HSE06 predicts that Mo3WS6Se2 [Imm2] (at 0.5 GPa) has a theoretical band gap of 1.16 eV.
evGW0@r2SCAN predicts that Cd4GeSiO8 [P2/m] has a theoretical smallest direct gap of 2.277 eV.
N12 gives SnZrHf2S8 [P-1] (ordered, space group P-1) (remark: doubtful: it includes the strain energy of another functional's geometry) an energy relative to the C2/m order of 2.182 meV/atom.
rVV10 predicts that W2S3Se [R3m] (R3m order with 15% unlike pairs) has a formation energy of -0.78 eV per atom.
EAM (force field) predicts that Al4Ni3Co2 [Pmmm] (remark: doubtful: it relaxed to a cell whose proportions differ from the given one's by over 8%) has a lowest optical phonon at the zone centre (negative if imaginary) of -46.15 cm⁻¹.
HSE06 predicts that K2TeF2Cl4 [I4/mmm] has a theoretical band gap of 3.55 eV.
MACE-MPA-0 (machine-learned potential) gives TaLaCa2O6 [P21/c] (remark: without LO-TO splitting) a highest zone-center phonon frequency of 732 cm⁻¹.
In the lab, SnWO4 (Pnna) shows a band gap of 1.7 eV (α, orthorhombic). r2SCAN+rVV10 predicts that SnWO4 [Pnna] has a theoretical band gap of 1.51 eV.